Simulation summary

SnSc$_{2}$FeO$_{6}$ (P1) was studied in r2SCAN+U, where its convex hull distance ΔE$_{hull}$ equals 44 meV per atom, its theoretical density equals 5.11 g/cm3 and its energy of formation including the spin-orbit interaction equals -2.806 eV atom⁻¹. VYB$_{4}$ (P6/mmm) was studied in r2SCAN meta-GGA, where its ΔE$_{f}$ equals -0.71 eV atom⁻¹.